DFT results

O6 Ru1 Sr2 Ti1 (P4/mmm), point defect N_{O} (next to 2 Ru), 1 in 24
functional: TPSS
remark: doubtful: the average over energy may be far from the value at the Fermi level itself, and can even change the other way
density of states within about 0.4 eV of the Fermi level: 0.294 states/eV per atom

hafnium ditelluride (P-3m1), neutral point defect H_{i}, 27-atom cell
functional: PBE
density of states within about 0.4 eV of the Fermi level: 0.274 states/eV per atom

MgIn2Sn (Cmmm)
functional: r2SCAN
remark: doubtful
density of states within about 0.4 eV of the Fermi level: 0.389 states/eV per atom

Mo3NbS8 (P-6m2), P substituting for S (site 4 of 4), 4.17% P
functional: PBE+D3(BJ)
remark: doubtful
density of states within about 0.4 eV of the Fermi level: 0.269 states/eV per atom

Co1 Pt1 Si2 (Pmc2_1), point defect Au_{Pt}, 12.5% Au
functional: PBEsol
density of states within about 0.4 eV of the Fermi level: 0.256 states/eV per atom

1T-tantalum disulfide, point defect Bi_{Ta}, 11.1% Bi
functional: r2SCAN
remark: doubtful: the cells may differ in a second way, such as a distortion that only some of them made, so their differences needn't come from the stated change
density of states within about 0.4 eV of the Fermi level: 0.298 states/eV per atom

alpha-germanium, point defect Si_{Ge}, 1 in 32
functional: r2SCAN
density of states within about 0.4 eV of the Fermi level: 0.015 states/eV per atom

N2 Nb1 V1 (P3m1)
functional: r2SCAN
density of states within about 0.4 eV of the Fermi level: 0.519 states/eV per atom

Co4Al3Fe (Im-3m)
functional: PBE
density of states within about 0.4 eV of the Fermi level: 0.483 states/eV per atom
spin polarisation near the Fermi level: 26.56 %
largest spin moment on one atom: 2.671 μB

Hg1 Se1 Sn1 Te1 (Pm), point defect Ga_{Hg} (next to 1 Se and 5 Te), under -1.6% of biaxial strain in the (100) plane ({100} on the underlying tetragonal axes), 1 in 8
functional: LDA
density of states within about 0.4 eV of the Fermi level: 0.341 states/eV per atom

Mo1 S4 Zr1 (P-6m2)
functional: LDA
density of states within about 0.4 eV of the Fermi level: 0.190 states/eV per atom

TaAs (P-6m2), C substituting for As, under +1.5% of biaxial strain in the (0001) plane, 5.56% C
functional: PW91
density of states within about 0.4 eV of the Fermi level: 0.259 states/eV per atom

ordered Ta0.5Nb0.5N (Pm), neutral point defect v_{Ta} (site 3 of 3), 24-atom cell
functional: PBE
density of states within about 0.4 eV of the Fermi level: 0.253 states/eV per atom

B4 Fe3 Os1 (Pm)
functional: MS2
density of states within about 0.4 eV of the Fermi level: 0.564 states/eV per atom
spin polarisation near the Fermi level: -42.90 %
largest spin moment on one atom: 2.090 μB

Mo1 S1 Se3 Ta1 (P3m1), neutral point defect Se_{S}, 24-atom cell
functional: PBE+D3(BJ)
density of states within about 0.4 eV of the Fermi level: 0.359 states/eV per atom

Au1 Tl2 (I4/mcm)
functional: PBE
density of states within about 0.4 eV of the Fermi level: 0.435 states/eV per atom

WMo3N4 (P-3m1), neutral W vacancy, 32-atom cell
functional: PBEsol
density of states within about 0.4 eV of the Fermi level: 0.379 states/eV per atom

ordered Hf0.25Zr0.5Ti0.25N (Pmm2), point defect Bi_{Zr} (site 2 of 2), 25% Bi
functional: LDA
density of states within about 0.4 eV of the Fermi level: 0.395 states/eV per atom

In1 Sn1 (Pm-3m), point defect Zn_{In}, 1 in 16
functional: r2SCAN
remark: doubtful
density of states within about 0.4 eV of the Fermi level: 0.457 states/eV per atom

Co1 Fe1 Sc1 Ta1 (P4mm), neutral point defect v_{Sc}, 32-atom cell
functional: PBE
density of states within about 0.4 eV of the Fermi level: 0.681 states/eV per atom
spin polarisation near the Fermi level: 27.47 %
net spin moment of the cell: 5.984 μB
largest spin moment on one atom: 0.772 μB

O1 Si1 Zr1 (P4/nmm), neutral point defect v_{O}, 24-atom cell
functional: optB88-vdW
density of states within about 0.4 eV of the Fermi level: 0.234 states/eV per atom

LaNi4Pt (Cmmm)
functional: PBE
density of states within about 0.4 eV of the Fermi level: 1.066 states/eV per atom
spin polarisation near the Fermi level: -30.01 %
largest spin moment on one atom: 0.401 μB
energy of mixing from LaNi5 and LaPt5 in the P6/mmm structure: -72.22 meV/atom

ordered PdGe0.5Si0.5 (Pmc2_1), point defect Al_{Si}, 1 in 8
functional: PBE
density of states within about 0.4 eV of the Fermi level: 0.280 states/eV per atom

C1 Si1 Sn2 (P-4m2), point defect Ga_{Sn}, 1 in 16
functional: PBEsol
density of states within about 0.4 eV of the Fermi level: 0.203 states/eV per atom